Computed values

An O atom (of a hydroxyl; neighbours In at 2.18 Å (which has 6 O), In at 2.25 Å (6 O); H at 0.967 Å; 0.97 Å from the defect) at interstitial H (charge +1; as a hydroxyl; nearest metals In at 2.7 Å, In at 2.8 Å, In at 3.0 Å, Ga at 3.2 Å and Ga at 3.3 Å) in InGaZnO4 (amorphous, low density, 5.53 g/cm³) (1 eV broadening, energy scale calibrated to ZnO's measured peak) was studied in LAK with a full core hole on r2SCAN geometries (remark: not checked against measurements; a learned potential made the glass; includes a lasting rearrangement of the glass), where its O K-edge absorption cross section at the 1st of 3 peaks equals 1.51 Mb, its O K-edge absorption cross section at the 2nd of 3 peaks equals 0.72 Mb and its oxygen K-edge X-ray absorption cross section at peak 3 of 3 equals 0.71 Mb.

An O atom (neighbours Zn at 2.08 Å (which has 4 O), In at 2.18 Å (5 O), In at 2.20 Å (6 O), In at 2.35 Å (6 O)) in a-InZnO (In:Zn = 5:1) (defect-free, quenched sample 2, 1 eV broadening, energy scale calibrated to ZnO's measured peak) was studied in LAK with a full core hole on r2SCAN geometries (remark: not checked against measurements; a learned potential made the glass), where its O K-edge absorption cross section at the 1st of 2 peaks equals 0.82 Mb and its O K-edge absorption cross section at the 2nd of 2 peaks equals 1.04 Mb.

Within r2SCAN with a full core hole, an O atom (neighbours Ga at 1.81 Å (which has 4 O), Zn at 1.91 Å (4 O), Zn at 1.93 Å (4 O); 3.76 Å from the defect) at an O vacancy (charge 0; the missing O was bonded to 2 Ga and 1 Zn; nearest metals Ga at 1.6 Å, Ga at 1.6 Å, Zn at 2.9 Å, Zn at 3.4 Å and Zn at 3.4 Å) in a-GaZnO (Ga:Zn = 1:2) (1 eV broadening, energy scale calibrated to ZnO's measured peak) (remark: not checked against measurements; a learned potential made the glass; includes a lasting rearrangement of the glass) is found to have an O K-edge absorption cross section at the 1st of 2 peaks of 1.31 Mb and an O K-edge absorption cross section at the 2nd of 2 peaks of 0.44 Mb.

An O atom (neighbours In at 2.05 Å (which has 5 O), In at 2.13 Å (4 O), In at 2.19 Å (5 O); 3.24 Å from the defect) at an O vacancy (charge 0; the missing O was bonded to 3 In and 1 Zn; nearest metals In at 2.0 Å, In at 2.1 Å, In at 2.5 Å, Zn at 2.8 Å and In at 3.0 Å) in a-InZnO (In:Zn = 2:1) (1 eV broadening, energy scale calibrated to ZnO's measured peak) was studied in LAK with a full core hole on r2SCAN geometries (remark: not checked against measurements; a learned potential made the glass; it may ionize in a larger cell), where its O K-edge absorption cross section at the 1st of 2 peaks equals 0.60 Mb and its O K-edge absorption cross section at the 2nd of 2 peaks equals 1.02 Mb.

Within r2SCAN with a full core hole, an O atom (neighbours Ga at 1.82 Å (which has 4 O), Ga at 1.88 Å (5 O), Zn at 2.06 Å (5 O)) in amorphous multicomponent oxide with In, Ga and Zn cations in a mole ratio of 1:4:1 (defect-free, quenched sample 8, 1 eV broadening, energy scale calibrated to ZnO's measured peak) (remark: not checked against measurements; a learned potential made the glass) is found to have an O K-edge absorption cross section at the 1st of 2 peaks of 1.20 Mb and an O K-edge absorption cross section at the 2nd of 2 peaks of 1.00 Mb.

Within r2SCAN with a full core hole, an O atom (of a hydroxyl; neighbours Zn at 1.94 Å (which has 4 O), In at 2.07 Å (6 O); H at 1.001 Å; 1.0 Å from the defect) at interstitial H (charge +1; as a hydroxyl; nearest metals Zn at 2.4 Å, Zn at 2.5 Å, In at 2.6 Å, In at 2.9 Å and Zn at 2.9 Å) in a-InZnO (In:Zn = 1:3) (1 eV broadening, energy scale calibrated to ZnO's measured peak) (remark: not checked against measurements; a learned potential made the glass; includes a lasting rearrangement of the glass) is found to have an O K-edge absorption cross section at the 1st of 2 peaks of 0.92 Mb and an O K-edge absorption cross section at the 2nd of 2 peaks of 1.23 Mb.

An O atom (neighbours Ga at 1.85 Å (which has 4 O), Ga at 1.99 Å (6 O), In at 2.07 Å (6 O)) in amorphous multicomponent oxide with In, Ga and Zn cations in a mole ratio of 2:2:1 (defect-free, quenched sample 7, rearranged to a lower form, 1 eV broadening, energy scale calibrated to ZnO's measured peak) was studied in LAK with a full core hole on r2SCAN geometries (remark: not checked against measurements; a learned potential made the glass), where its O K-edge absorption cross section at the 1st of 4 peaks equals 1.01 Mb, its O K-edge absorption cross section at the 2nd of 4 peaks equals 0.73 Mb, its oxygen K-edge X-ray absorption cross section at peak 3 of 4 equals 0.62 Mb and its σ_abs at the 4th of 4 O K-edge maxima equals 0.37 Mb.

An O atom (neighbours Ga at 1.85 Å (which has 4 O), Zn at 1.95 Å (4 O), Zn at 1.98 Å (4 O), Zn at 2.29 Å (5 O)) in a-GaZnO (Ga:Zn = 1:5) (defect-free, quenched sample 6, 1 eV broadening, energy scale calibrated to ZnO's measured peak) was studied in r2SCAN with a full core hole (remark: not checked against measurements; a learned potential made the glass), where its O K-edge absorption cross section at the 1st of 3 peaks equals 1.13 Mb, its O K-edge absorption cross section at the 2nd of 3 peaks equals 1.05 Mb and its oxygen K-edge X-ray absorption cross section at peak 3 of 3 equals 0.47 Mb.

Within LAK with a full core hole on r2SCAN geometries, an O atom (of a hydroxyl; neighbours In at 2.20 Å (which has 6 O), In at 2.24 Å (5 O), In at 2.26 Å (5 O); H at 0.980 Å; 0.98 Å from the defect) at interstitial H (charge +1; as a hydroxyl; nearest metals Zn at 2.5 Å, Ga at 2.6 Å, In at 2.6 Å, In at 2.7 Å and In at 2.7 Å) in amorphous multicomponent oxide with In, Ga and Zn cations in a mole ratio of 2:3:1 (1 eV broadening, energy scale calibrated to ZnO's measured peak) (remark: not checked against measurements; a learned potential made the glass) is found to have an O K-edge absorption cross section at the 1st of 2 peaks of 1.08 Mb and an O K-edge absorption cross section at the 2nd of 2 peaks of 1.31 Mb.

Within r2SCAN with a full core hole, an O atom (neighbours Ga at 1.86 Å (which has 4 O), Ga at 1.87 Å (4 O), Ga at 2.13 Å (5 O)) in a-InGaO (In:Ga = 1:5) (defect-free, quenched sample 3, 1 eV broadening, energy scale calibrated to ZnO's measured peak) (remark: not checked against measurements; a learned potential made the glass) is found to have an O K-edge absorption cross section at the 1st of 4 peaks of 1.13 Mb, an O K-edge absorption cross section at the 2nd of 4 peaks of 0.84 Mb, an oxygen K-edge X-ray absorption cross section at peak 3 of 4 of 0.75 Mb and a σ_abs at the 4th of 4 O K-edge maxima of 0.72 Mb.

Within LAK with a full core hole on r2SCAN geometries, an O atom (neighbours Ga at 1.84 Å (which has 5 O), Ga at 1.90 Å (5 O), In at 2.12 Å (6 O)) in a-InGaO (In:Ga = 1:2) (defect-free, quenched sample 4, 1 eV broadening, energy scale calibrated to ZnO's measured peak) (remark: not checked against measurements; a learned potential made the glass) is found to have an O K-edge absorption cross section at the 1st of 2 peaks of 0.93 Mb and an O K-edge absorption cross section at the 2nd of 2 peaks of 0.79 Mb.